## V6Ni7 (R-3m), neutral Ni vacancy (6-fold site), 52-atom cell, Ni-rich
MACE-MPA-0 (machine-learned potential) results
E_form: 1.2 eV

## Y5Ru4Ga (101) surface (P4/mmm, #123), t_film = 13.3 Å
DFT-PBEsol results
remark: doubtful
density of states within about 0.2 eV of the Fermi energy: 0.670 states/eV per atom

## Sc5NiAg4 (P4/mmm), (110) surface, 4.6 Å film
DFT-r2SCAN results
surface energy: 1.2 J/m²

## Nb10LiGa7 (Cm, #8), close dopant pair
r²SCAN+SOC results
remark: doubtful: it includes the strain energy of another functional's geometry
pairwise interaction energy ΔE_int (positive = repulsive): -1.015 eV

## CrGaAl2 (I4/mmm), neutral Ga-on-Cr antisite, 32-atom cell
DFT-PBEsol results
density of states within about 0.4 eV of the Fermi energy: 0.400 states/eV per atom
spin polarization near EF: 4.24 %
net spin magnetic moment per cell: 2.833 Bohr magnetons
largest single-site spin moment (m_max): 1.839 Bohr magnetons

## RuCo5Cu2 (P-6m2), Mn substituting for Co (site 2 of 3), 20% Mn
HISS results
density of states within about 0.4 eV of the Fermi energy: 0.294 states/eV per atom
spin polarization near EF: -27.01 %
net spin magnetic moment per cell: 12.16 Bohr magnetons
largest single-site spin moment (m_max): 3.749 Bohr magnetons

## Ba4SrIn6 (P-6m2, #187), aluminum at the indium position (Al_In) (10-fold site), 1 out of 18
DFT-r2SCAN results
energy of substitution: 0.6 eV

## Sn2Si9C (P3m1, #156), neutral silicon vacancy (V_Si) (site 1 of 9), supercell size: 36 atoms
OFR2 results
remark: doubtful: a label or description may not fit the structure that was computed
density of states within about 0.4 eV of the Fermi energy: 0.159 states/eV per atom

## Pd3AgCu2 (P-3m1), neutral Pd-on-Ag antisite, 54-atom cell, from the pure elements
r²SCAN+SOC results
remark: doubtful: it includes the strain energy of another functional's geometry
E_form: -0.1 eV

## MgMoO4 (C2/c, #15), two-dimensional crystal, number of layers: 2
rVV10 results
cleavage energy: 0.4 J/m²

## SrCrO4 (I41/a), V substituting for Cr, 1 in 4
DFT-r2SCAN results
net spin magnetic moment per cell: 1 Bohr magnetons
largest single-site spin moment (m_max): 0.214 Bohr magnetons

## Ag2ZnSnS4 (I-4), Ge substituting for Sn, 1 in 4
DFT-r2SCAN results
lattice parameter a: 5.796 angstrom
c lattice constant: 10.74 angstrom
average nearest-neighbor distance at the 4-coordinate dopant site: 2.243 angstrom
per-atom volume change ΔV/V0: -1.676 %

## TaNbC (11-20) surface (P3m1, #156), t_film = 6.2 Å
DFT-r2SCAN results
vacuum work function: 3.4 eV

## CoPt3Ni3 (11-20) surface (R3m, #160), t_film = 5.3 Å
DFT-PBEsol results
vacuum work function: 5.0 eV

## Sc5Co4Ga (101) surface (P4/mmm, #123), t_film = 9.2 Å
DFT-HSE06 results
remark: doubtful: it includes the strain energy of another functional's geometry
surface energy: 1.9 J/m²

## Ti3Ru (P4/mmm), (110) surface, 4.3 Å film
WC results
remark: doubtful: it includes the strain energy of another functional's geometry
surface energy: 2.2 J/m²